Within BLYP, CoPtW2 [#139] (remark: doubtful: it includes the strain energy of another functional's geometry) is found to have a ΔHf of -0.02 eV atom⁻¹.
Within HSE, C3Mo2Zr2 [#160] (remark: doubtful: it includes the strain energy of another functional's geometry) is found to have a ΔHf of -0.39 eV atom⁻¹.